Computed values

hydroxylated (0001)-oriented wurtzite ZnO surface with 5.6 × 10¹⁴ bridging OH/cm², band of the bend of OH bonded to three Zn (the higher in wavenumber of 2 such; 9 modes per cell), in-plane cell area of 1.1 nm² by DFT (PBEsol) (remark: not checked against measurements; the slab has an unscreened polarization field) → absolute IR intensity A per cell (E-field perpendicular to the surface) 5.1 km/mol
bare p(2x2) Si(100) slab with buckled Si–Si dimers, band of the symmetric Si-C stretch of CH3 bonded to Si (one mode per cell) at the reacting site after the step SiMe3Cl → SiMe3* + Cl*, in-plane cell area of 1.2 nm² by rev-vdW-DF2 (remark: not checked against measurements; the product may have lower forms) → absolute IR intensity A per cell (E-field perpendicular to the surface) 3.2 km/mol
Q³ α-cristobalite SiO2(101) surface (4.9 SiOH nm⁻²), band of the Mo-O stretch of OH bonded to Mo (one mode per cell) at the reacting site after the step O-MoCl4* + H2O + H2O → O-MoCl3(OH)* + HCl + H2O (earlier: MoCl5 binds at O-H and loses Cl as HCl), in-plane cell area of 1.6 nm² by DFT (PBEsol) (remark: not checked against measurements; the product may have lower forms) → absolute IR intensity A per cell (E-field perpendicular to the surface) 3.1 km/mol
pristine Ru(0001) slab, band of the antisymmetric deformation of CH3 bonded to O (2 modes per cell) at the reacting site before the step OMe* + H* → MeOH (earlier: MeOH dissociates at a bond to H), in-plane cell area of 1.0 nm² by DFT (PBEsol) (remark: not checked against measurements) → absolute IR intensity A per cell (E-field perpendicular to the surface) 0.2 km/mol
hydroxylated α-Al2O3(0001) surface with 15.3 bridging OH groups per nm², band of the symmetric C-H stretch of CH3 bonded to O (3 modes per cell) at the reacting site after the step O-H* + Hf(OMe)4 → O-Hf(OMe)3* + MeOH, in-plane cell area of 1.4 nm² by DFT (PBEsol) (remark: not checked against measurements; the product may have lower forms) → absolute IR intensity A per cell (E-field perpendicular to the surface) 130 km/mol
(0001) surface of β-Si3N4 bearing 6.0 NH2 and 6.0 NH per square nanometer, band of the twist of NH2 bonded to two Si (mixed with the Mo-N stretch of N bonded to Mo and Si; Si-N stretch of N bonded to Mo and Si; the lower in wavenumber of 2 such; one mode per cell) at the reacting site after the step N-H* + MoF6 → N-MoF5* + HF, in-plane cell area of 1.5 nm² by DFT (PBEsol) (remark: not checked against measurements; the product may have lower forms; rough, from few k-points) → IIR per cell (in-plane, x + y) 50 km/mol
clean AlN(10-10), band of the scissor of NH2 bonded to Al and N (one mode per cell) at the reacting site after the step N2H4(g) → N2H3* + H* (at two bonded surface atoms (bare Al and bare N)), in-plane cell area of 1.2 nm² by DFT (PBEsol) (remark: not checked against measurements; the product may have lower forms) → absolute IR intensity A per cell (E-field perpendicular to the surface) 9.4 km/mol
hydroxyl-terminated monoclinic HfO2(-111) with 2.3 terminal and 2.3 bridged OH per nm², band of the bend of OH bonded to two Hf (one mode per cell) at the reacting site after the step OH* + CF3COOH → O2CCF3* + H2O, in-plane cell area of 1.3 nm² by DFT (PBEsol) (remark: not checked against measurements; the product may have lower forms) → absolute IR intensity A per cell (E-field perpendicular to the surface) 4.4 km/mol
otherwise H-covered Ge(110), band of the Ge-H stretch of GeH bonded to three Ge (one mode per cell) at the reacting site before the step PH3(g) → PH2* + H* (at two bonded surface atoms (bare Ge and bare Ge)), 1.4 nm² cell by rev-vdW-DF2 (remark: not checked against measurements) → absolute IR intensity A per cell (E-field perpendicular to the surface) 14 km/mol
clean Si0.5Ge0.5(001)-2×1, band of the bend of SiH bonded to two Cl and Si (the lower in wavenumber of 2 such; one mode per cell) at the reacting site after the step SiH2Cl2(g) → SiHCl2* + H* (at the two atoms of one dimer (bare Si and bare Si)), in-plane cell area of 2.5 nm² by r²SCAN+rVV10 (remark: not checked against measurements; this method's intensities are noisy on Si and Ge, and weak ones by twofold or more; the product may have lower forms) → absolute IR intensity A per cell (E-field perpendicular to the surface) 77 km/mol
otherwise H-passivated (11-20) surface of 4H-SiC, band of the C-Si stretch of SiH3 bonded to C (mixed with the motion of the slab's own bonds; one mode per cell) at the reacting site after the step SiH4(g) → SiH3* + H* (at two bonded surface atoms (bare Si and bare C)), in-plane cell area of 1.1 nm² by rev-vdW-DF2 (remark: not checked against measurements; the product may have lower forms) → absolute IR intensity A per cell (E-field perpendicular to the surface) 11 km/mol
GaN(0001) surface with 75% of the surface Ga sites terminated by NH2 and 25% by NH3, band of the N-H stretch of hydrogen-bonded NH3 bonded to Ga (the 3rd highest in wavenumber of 3 such; 3 modes per cell), in-plane cell area of 1.0 nm² by DFT (PBEsol) (remark: not checked against measurements; the slab has an unscreened polarization field; rough, from few k-points) → IIR per cell (in-plane, x + y) 3900 km/mol
diamond(111), with one H on each top C atom, band of the C-H stretch of CH bonded to three C (one mode per cell) at the reacting site before the step C-H* + HfCl4 → C-HfCl3* + HCl, 0.9 nm² cell by r²SCAN+rVV10 (remark: not checked against measurements) → absolute IR intensity A per cell (E-field perpendicular to the surface) 15 km/mol
TiN(111), with a full layer of NH in the places of the next N, band of the skeletal bend at NH bonded to three Ti (mixed with the antisymmetric Ti-N stretch of NH bonded to three Ti; Ti-N stretch of NH bonded to three Ti; 21 modes per cell), in-plane cell area of 0.9 nm² by rev-vdW-DF2 (remark: not checked against measurements; an idealized termination; less sure, as it couples to atoms that were held) → absolute IR intensity A per cell (E-field perpendicular to the surface) 0.0 km/mol